When Sr_U in Cu2Si2U in I4/mmm, #139 (1 out of 5) is calculated with PBEsol+SOC, the near-Fermi-level density of states (DOS, window half-width ≈ 0.4 eV) is 1.039 states/eV per atom, the net spin magnetisation per cell is 7.427 μB, the maximum local spin moment is 1.676 μB and the max. abs. orbital moment on a single atom is 2.343 μB.
We ran optPBE-vdW on Na_Mo in MoP in P3m1, #156 (1 out of 18) and found that its near-Fermi-level density of states (DOS, window half-width ≈ 0.4 eV) is 0.418 states/eV per atom.
When Ag3BaY2 in P4/mmm, #123 is calculated with EV93, the calculated band-gap energy is 0.00 eV.
We ran rev-vdW-DF2 on a (10-10)-oriented surface of AsHfPd in P-62m, #189 (film thickness 11.5 Å) and found that its near-Fermi-level density of states (DOS, window half-width ≈ 0.2 eV) is 0.604 states/eV per atom.
We ran PET-OMAD-S (machine-learned potential) on Hf2Sn in Cmcm, #63 and found that its V/N is 20.9 Å³/atom.
When neutral V_In in InN2Ti3 in P63/mmc, #194 (48-atom supercell, elemental reference states) is calculated with DFT (PBEsol), the defect formation energy is 2.11 eV.
When Ga2HfO2Zr5 in Amm2, #38 is calculated with SevenNet-l3i5 (machine-learned potential), the ΔEf is -1.30 eV atom⁻¹.
When In_Hg (site 4 of 4) in Hg4STe3 in R3m, #160 (1 out of 16) is calculated with WC (remark: doubtful: it includes the strain energy of another functional's geometry), the substitution energy E_sub is -0.21 eV.